Cd2Pb2SnS5 (R3m, no. 160)
functional: TASK
direction-averaged hole mass m_h (harmonic mean): 0.702 m_0

Cs2NaInCl4 (P2/m)
functional: DFT-r2SCAN
direction-averaged hole mass m_h (harmonic mean): 1.334 m_0